Simulation summary

NaSbBr4 in P2/c, (120) slab by r2SCAN+rVV10 => E_surf 0.2 J m⁻²
TaPtTe5 in Cmcm by r2SCAN+D4 => modulus of rigidity (G) 18 GPa, E 46 GPa
Y4Co3Ga16 in P4/mmm, (102) slab, treated as non-magnetic by r²SCAN => E_surf 1.3 J m⁻²
Ti2CN in P4/mmm, (110) slab by GGA-PBEsol => vacuum work function 3.6 eV
In3AlN4 in Pmn21 by DD-RSH-CAM with spin-orbit coupling => computed band gap 1.8 eV
Sr2CeNb2N6 in I4/mmm by r2SCAN, with faces that a learned potential relaxed and DFT didn't => energy of formation of a 5 nm nanocrystal based on surface slabs optimised with an ML potential instead of DFT -1.298 eV per atom
Sc2Rh5SiB2 in P4/mbm by r²SCAN => average volume per atom 13 Å^3/atom
La5PSe4 in R-3m by r2SCAN+rVV10 => computed band gap 0.0 eV
MoAlGe in Fdd2 by r²SCAN => mass density 7.25 g/cm^3, energy relative to competing phases 9 meV atom⁻¹, crystal binding energy relative to isolated atoms 4.62 eV per atom, D(EF) 0.58 per eV per atom
Cd3Bi4Sb2 in P-1 by r2SCAN+rVV10 => ΔHf 0.1 eV per atom
BiSbTe3 in R3m by r2SCAN+rVV10 => exfoliation energy normalised by in-plane area 19.2 meV/Å^2, IP of the freestanding monolayer 5.305 eV, total magnetic moment per area of an isolated single layer 0 μB per nm², computed ΔE (lowest direct gap − fundamental gap, free-standing 1L) 0.17 eV, computed Eg(monolayer) − Eg(bulk) 0.53 eV
ZnNi9O10 in P-1 by r2SCAN+U+rVV10 => net magnetization 0.1 Bohr magnetons per atom
Ga4SnSb2Se in I-42m, arsenic on the selenium site by the study of a defect (r2SCAN+rVV10, against HSE06's band edges) => defect formation energy at mid-gap under the most favorable growth conditions -0.07 eV
Ni7Ge4 in Cmcm, (150) slab, treated as non-magnetic by r²SCAN => E_surf 1.5 J m⁻²
Li2TcCl6 in R-3 by HSE => computed smallest valence-to-conduction band separation at the same k-point 3.24 eV
La2TiO5 in Pnma by HSE => net magnetization 0.0 Bohr magnetons per atom
BeSnAsP in Cc, vanadium on the tin site by r2SCAN, against HSE06's band edges => energy of the defect's acceptor level (E_VBM = 0) 0.23 eV, deepest defect energy level (above the VBM or below the CBM, whichever is closer) 0.23 eV, defect PL peak position 1.00 eV, classical carrier capture barrier ΔEb 1.53 eV
zinc-blende AlP in F-43m by B3LYP => computed band gap 3.0 eV; vs observed: band gap = 2.5 eV (sphalerite, 298 K)
NbTe3 in P21/m, (001) slab by r2SCAN+rVV10 => vacuum work function 4.5 eV
SrBiVO5 in P-1 by GGA-PBEsol => mass density 5.67 g/cm^3, energy relative to competing phases -21 meV atom⁻¹
Zn4InGaO7 in P63/mmc, (10-10) surface by the study of adsorption in HSE06 (starting from r2SCAN's structures) => fluorine adsorption energy calculated with the HSE06 hybrid functional 1.38 eV
cubic ZrO2 in Fm-3m, neutral oxygen-site vacancy by r²SCAN => ΔM_tot per vacancy 0.00 μ_B
Nb5Ge3 in I4/mcm, (310) slab by r2SCAN+rVV10 => vacuum work function 4.1 eV
CdGaSbS in Pca21 by HSE06+D3 => average volume per atom 26 Å^3/atom
In8As7P in F-43m, (110) slab by r2SCAN+rVV10 => E_surf 0.7 J m⁻²
TlBi in P21/m, (011) slab by RPBE => vacuum work function 3.7 eV
Zn2VO4 in Imma by r²SCAN => average volume per atom 11 Å^3/atom
Sr16ScRh7Ta8O48 in I4/m by r2SCANh => computed band gap 2.6 eV
Ir4ZnGa3 in P4/mmm by r²SCAN => compression modulus 247 GPa
K3Cu2Br6 in I4/mmm by r²SCAN => max. atomic moment 0.09 μ_B, saturation magnetization 0.01 T, Fermi-level spin polarization magnitude 9 %
AlRuO4 in P21/c, interstitial C by r²SCAN (remark: with the framework broken) => E_bind (single C interstitial) 1.02 eV
Cu2CdSiTe3S in Cm by HSE => computed smallest valence-to-conduction band separation at the same k-point 1.34 eV, computed band gap with SOC 1.20 eV